| Crystal | Space group | System | Functional | Remark | Initial-state contribution to the In 3d XPS binding-energy shift from the pristine crystal, averaged over 6 atoms 3.3 Å from the defect centre [eV] | Initial-state contribution to the In 3d XPS binding-energy shift from the pristine crystal, averaged over 3 atoms 3.8 Å from the defect centre [eV] | Initial-state In 3d core-level binding energy shift relative to the pristine crystal for an atom 5.1 Å from the defect center [eV] |
|---|---|---|---|---|---|---|---|
| bixbyite In2O3 | Ia-3 | Ga on In's site, charge 0, on the In site with 6 O at 2.18 Å | r2SCAN meta-GGA | such values missed their lab check, which had only other elements | 0.01 | 0.01 | 0.03 |